formula, space group, theory, remark, electron effective mass [m0]
In3Al3P5As, "Cm, #8", PBEsol+D3, -, 0.26
Cs2SeF4Cl2, "I4/m, #87", SG4, doubtful, 2.21
HfSn2GeO8, "Cmmm, #65", TASK, -, 0.33
BiSb3S6, "Pm, #6", rVV10, -, 0.21
Y2ScAg3O6, C2/m, r²SCAN, -, 0.61
Mg2HgZnSeTe3, "Cm, #8", HISS, -, 0.13
Ba2TiGeO6, "Fm-3m, #225", DFT-LDA, doubtful, 0.75
NaBa2TlI6, "R3, #146", r²SCAN, -, 0.96
Pb2NiF6, "P-3, #147", r2SCAN+rVV10, -, 1.97
ordered InP0.4As0.6, "Imm2, #44", r²SCAN, -, 0.03
Rb2Cs2Zn4As3P, "Cm, #8", r²SCAN, -, 0.11
CuAg2Al3S6, "C2, #5", r²SCAN, -, 0.25
SrSiN2, "I-42d, #122", GGA-PBEsol, -, 1.03
Cd2MgSeTe2, "Imm2, #44", revTPSS, -, 0.11
Al2Ge2O7, "C2/m, #12", r²SCAN, -, 0.36
Mg2Au4SeS7, "P1, #1", r²SCAN, -, 1.33